DFT results

When a substitutional Hg impurity in diamond (carbon) (charge 0, spin 1, about C2v symmetry, nucleus: C with 4 C at 1.52 to 1.55 Å, 2.28 Å from the atom with the most spin, mean of 6 alike) is calculated with PBEsol on HSE06 geometries, the ¹³C Fermi contact term a is 14.9 MHz, the ¹³C anisotropic hyperfine parameter b (A∥ = a + 2b) is 2.20 MHz and the net spin within the atom's Voronoi cell is 0.034 electrons.
When Pd on Si's site in 4H-SiC in P63mc (4H polytype, charge -1, spin 3/2, on the hexagonal site of Si, about C3v symmetry, nucleus: C with 4 Si at 1.87 to 1.89 Å, 4.77 Å from the atom with the most spin, mean of 6 alike) is calculated with r²SCAN on HSE06 geometries (remark: in a test radical the isotropic part was over 25% off the all-electron value), the ¹³C Fermi contact term a is 6.08 MHz and the ¹³C anisotropic hyperfine parameter b (A∥ = a + 2b) is 1.21 MHz.